Q: What does DFT-r2SCAN give for an extra Sc atom in amorphous Si3N4 (charge 0, mean over cells' lowest sites) (remark: a learned potential made the glass; the guest binds to a flaw of the glass in some cells; charge or spin leaves the guest in some cells)?
A: The atoms-in-molecules (AIM) charge on Sc is 1.77 e and the total spin magnetic moment is 1 μB.

Task: estimate the r2SCAN+rVV10 result for ZB Ga0.75Sc0.25N containing 2.08% lanthanum (cation basis) (fully relaxed, single Ga35Sc12LaN48 SQS).
Answer: effective CN of N 3.9 and mean bond length of nitrogen atoms 1.986 Å

Task: estimate the PBEsol on HSE06 geometries result for an interstitial Zr atom (Zr_i) in Si (charge +2, spin 1, about C3v symmetry, nucleus: Zr with 10 Si at 2.52 to 2.85 Å, part of the defect and with the most spin) (remark: hardly checked against measurements for such a metal; the orbital term is left out, and may be large; the isotropic part lacks core polarization).
Answer: b(⁹¹Zr) (axial hf coupling, A∥ = a + 2b) 1.85 MHz

Task: estimate the HISS + one-dimensional multiphonon theory with HSE06 coupling result for Ga on P's site in zinc-blende InP in F-43m (net spin 1 μB at charge -1 and 0 μB at charge -2) (remark: other routes probably dominate; such values missed their lab check badly, and real capture can be far faster).
Answer: direct NMP electron capture cross section, 300 K, charge state -1 9.2e-18 cm²